DFT (PBEsol) run on CoNi7Ge4Si4 (Pm), +1% biaxial strain in the (010) plane finished: density of states within about 0.4 eV of the Fermi energy = 0.301 states/eV per atom, strain energy per atom = 0.525 meV atom⁻¹, average in-plane stress (tensile positive) = 0.573 GPa
DFT (PBEsol) run on TaVSe5 (Cmcm, orthorhombic), P = 6 GPa finished: density of states within about 0.4 eV of the Fermi energy = 0.671 states/eV per atom